Computed values

formula & space group & case & functional & remark & result & observed \\
\hline
Hg$_5$Zn$_7$S$_{12}$ & C2, monoclinic & - & r2SCANh & - & high-frequency dielectric constant ε$_∞$ 6.22; lowest zone-center optical phonon frequency 31 cm^-1; highest Γ-point phonon frequency including LO–TO splitting 336 cm^-1 & - \\
Pt$_3$TeSe$_3$ & R3m, rhombohedral & elements: Se and Te & r2SCAN+rVV10 & - & formation energy E$_f$ of the most favorable Se–Te swap defect -0.19 eV & - \\
B$_3$O$_3$N & R32, rhombohedral & - & HSE06 & - & heat of formation -2.05 eV atom⁻¹ & - \\
Fe$_4$RuSi$_5$ (001) surface & Pmma, orthorhombic & spin-restricted & GGA-PBEsol & - & surface energy σ 1.57 J/m2 & - \\
GdAu3O6 & C2/m & - & r²SCAN & - & volume per atom 14.2 Å3/atom & - \\
Y$_5$In$_2$O$_2$ & Imma, orthorhombic & - & r²SCAN & - & line resistivity at 8 nm linewidth and 300 K (square cross-section, r2SCAN with any spin-orbit coupling correction) 89.8 uOhm cm; τ$_{Drude}$ (300 K, r2SCAN, SOC-corrected where applicable) 12.0 fs; phonon contribution to the resistivity at 77 K from Ziman's formula with the r2SCAN functional and any spin-orbit coupling (SOC) correction 20.49 uOhm cm; unscreened plasma frequency (r2SCAN, spin-orbit corrected where applicable) 1.92 eV; temperature coefficient of the phonon-limited resistivity at 300 K (r2SCAN, with any spin-orbit correction) 0.360 % per K; ratio of the resistivity along the least conductive direction to that along the most conductive 2.31 & - \\
FrPbF$_3$ (01$\bar{1}$2) surface & R3m, rhombohedral & - & r2SCAN+rVV10 & - & surface energy σ 0.25 J/m2 & - \\
CaRe$_2$O$_8$ & P$\bar{3}$, trigonal & - & HSE06 & - & calculated band gap E$_g$ 5.75 eV & - \\
Li$_5$SbO$_5$ & C2/m, monoclinic & - & PBE0 & - & net spin moment 0.00 μ_B/atom & - \\
Bi$_2$Hg$_4$TaF$_{12}$ & P1, triclinic & - & r²SCAN & - & net spin moment 0.00 μ_B/atom & - \\
La2Ge3Te5Se5 & Pmn21 & - & vdW-DF3-opt2 & - & volume per atom 27.6 Å3/atom & - \\
FeO & I$\bar{4}$m2, tetragonal & temperature: 300 & r2SCAN+U & - & proportion of heat-carrying phonon scattering due to four-phonon processes at T = 300 K in r2SCAN+U 21 %; r2SCAN+U BTE phonon MFP at 50% thermal conductivity accumulation at 300 K 13.5 nm & - \\
KCu$_2$Te$_2$ (105) surface & I4/mmm, tetragonal & - & r²SCAN & - & surface energy σ 0.25 J/m2 & - \\
In$_3$SbTe$_2$ & Immm, orthorhombic & - & r2SCAN+rVV10, from the optical spectrum & - & intraband plasma frequency 5.85 eV & - \\
Fe$_2$GeS$_4$ & I$\bar{4}$, tetragonal & - & r2SCANh & - & maximum atomic magnetic moment μ$_{max}$ 3.35 Bohr magnetons; μ_0M_s 0.00 T; magnetic energy difference ΔE = E$_{other}$ − E$_{FM}$ (lowest-energy other order) -119 meV per magnetic atom & Fe2GeS4 (phase not stated): ordered moment 3.6 μB (for Fe, 4.2 K, Fe II site) \\
Hf$_2$Sn$_4$Ta$_2$O$_{13}$ (110) surface & C222$_1$, orthorhombic & - & r²SCAN & perhaps lowered by a distortion & surface energy σ 0.91 J/m2 & - \\
AcHO & P4/nmm & (101) surface & r²SCAN & - & surface energy σ 0.65 J/m2 & - \\
Ti2Rh5Ga & Pbam & - & r²SCAN & - & shear modulus G 108 GPa; tensile modulus 281 GPa & - \\
Mg$_2$CoRhO$_6$ & R3, rhombohedral & - & r²SCAN & - & heat of formation -1.73 eV atom⁻¹ & - \\
Ag$_2$InAlO$_4$ & P$\bar{3}$m1, trigonal & - & derived from AMSET without the carriers' screening of phonons (r2SCAN's bands fitted to HSE06's, with spin-orbit coupling), and from the phonons' Boltzmann equation (r2SCAN) & - & dimensionless figure of merit at 900 K, optimised over electron concentration, with the phonon thermal conductivity scaled from 300 K 0.070 & - \\
BeGa$_2$GeN$_4$ & I$\bar{4}$2m, tetragonal & temperature: 300 & r2SCAN+rVV10 & - & highest principal lattice thermal conductivity (LTC) at 300 K from an r2SCAN phonon BTE calculation 88.38 W/m·K; isotopically pure average lattice thermal conductivity at 300 K (r2SCAN, BTE) 93.98 W/m·K; four-phonon contribution to the total scattering rate of heat-carrying phonons at 300 K (BTE, r2SCAN) 2.0 %; MFP below which phonons contribute 50% of κ$_{lat}$ at 300 K (r²SCAN, BTE) 214.4 nm; aa component of the lattice thermal conductivity tensor at 300 K (BTE with r2SCAN force constants) 77.83 W/m·K; κ$_L$ along b at 300 K (r2SCAN, phonon BTE) 77.83 W/m·K & - \\
Si5C2N4 & P63cm & (11-22) surface & r²SCAN & may be polar & surface energy σ 3.32 J/m2 & - \\
LiCo$_3$Ni$_4$Si$_{14}$ (100) surface & Immm, orthorhombic & spin-restricted & r²SCAN & - & work function 4.51 eV & - \\
Sr$_6$Ca$_2$YO$_9$ (2$\bar{1}$$\bar{1}$1) surface & P$\bar{3}$1m, trigonal & - & r2SCAN+rVV10 & - & surface energy σ 0.84 J/m2 & - \\